DFT results

[the RPA on a reaction (on r2SCAN's orbitals)] NiP (space group Pbca), reaction: uptake_S: energy released on reaction with solid S (RPA) = 0.46 eV per S atom
[the RPA on a reaction (on r2SCAN's orbitals)] NiPdGe (space group P-62m): energy released on reaction with solid S (RPA) = 0.57 eV per S atom